{"compound": "Ta5VCrGa", "space_group": "Pmm2", "method": "r2SCAN", "remark": "doubtful", "volume [Å3/atom]": 16.6}
{"compound": "CsK3Au2Sb2", "space_group": "Pm, no. 6", "system": "neutral Au vacancy (VAu), 32-atom supercell, elemental reference states", "method": "r2SCAN", "remark": "doubtful", "energy of formation [eV]": 1.31}
{"compound": "Ni6MnFe5", "space_group": "Cm, no. 8", "method": "HSEsol", "magnetic moment [μB/atom]": 1.92}
{"compound": "Nb6WMo5", "space_group": "Immm, no. 71", "system": "(001) surface plane, d_slab = 20.3 Å", "method": "BEEF-vdW", "workfunction [eV]": 4.64}